α-cristobalite SiO2(101) with 4.9 single silanols per nm², C atom (in C12H31AlN3; bonded to 2 H, N and C; C-N 1.45 Å, C-C 1.53 Å; one of 4 alike) of reacted Al(NEt2)3 (turned into C12H31AlN3 (with H from the slab, on O)), coverage 0.61 per nm² by r2SCAN ΔSCF on r2SCAN+rVV10 geometries (remark: not checked against measurements; other products may be lower) -> core-level C 1s binding-energy shift (relative to C bonded to 2 H, N and C in gaseous Al(NEt2)3) 0.13 eV, initial-state part of the C 1s shift (relative to C bonded to 2 H, N and C in gaseous Al(NEt2)3) 0.65 eV, final-state (screening) part of the C 1s shift (relative to C bonded to 2 H, N and C in gaseous Al(NEt2)3) -0.52 eV